formula, case, functional, Hirshfeld charge q(Ga) [e], q_Hirshfeld per Me ligand [e], Hirshfeld charge on the trimethylsilylmethyl ligand [e], Hirshfeld spin density on Ga, Hirshfeld fragment spin population per methyl ligand, Hirshfeld spin population on the trimethylsilylmethyl ligand
gaseous GaMe2(CH2SiMe3)⁺, "doublet, cation of: dimethyl(trimethylsilylmethyl)gallium", ωB97X-D3(BJ), 0.58, -0.03, 0.48, 0.13, 0.05, 0.77